Simulation summary

[r2SCAN+rVV10] bare Ge(100), with buckled dimers (p(2×2)), surface Ge atom (bonded to 3 Ge, and to C of the adsorbate; 0.4 Å below the adsorbate-free surface's top heavy atom) beside intact adsorbed hexafluorobutadiene, coverage 0.78 per nm²: smallest bond length d(Ge–Ge) = 2.46 Å, largest bonded Ge–Ge distance = 2.60 Å, length of the Ge-C bond to the adsorbed species = 2.05 Å